PBE0-D3(BJ)/SMD//B3LYP-D4 gives aqueous Si–N bond cleavage in Si(NH2)(OH)2-N(SiH3)2 (Si3N4 cluster model) by H2O with the assistance of NH3 (1 M etchant, 3 more waters treated explicitly, associative channel) (remark: this method missed its lab check; the change with temperature is unreliable; ωB97M-V's Si-N barriers are far below those from measured etch rates) a per-bond log10 TST rate (rate in s⁻¹) for 1 M etchant at T = 80 °C of 2.5.